[PBEsol] Na3BrI2 (Imm2): density = 2.734 g/cm^3, mean nearest-neighbor separation = 2.908 Å, a-axis length = 4.871 Å, unit-cell parameter b = 14.69 Å, lattice parameter c = 6.834 Å, avg. NN distance at the Na site (4 neighbors) = 2.984 Å